| Formula | System | Method | Remark | Ti 2p3/2 BE (vs. E_vac of the adsorbate-free surface, one-point calibration to experiment) [eV] |
|---|---|---|---|---|
| hydroxylated anatase TiO2(001), with 4.7 terminal OH per nm² | surface Ti atom (bonded to 5 O, and to O of the adsorbate; 1.6 Å below the adsorbate-free surface's top heavy atom) beside intact adsorbed acetylacetone (enol), coverage 0.78 per nm² | PBEsol ΔSCF on r2SCAN+rVV10 geometries | the real surface's full reconstruction is left out; its calibration, in a metal, may not carry over; less sure, as electrons probably drifted into a level that the hole pulls down; less sure for a transition metal in a compound | 463.09 |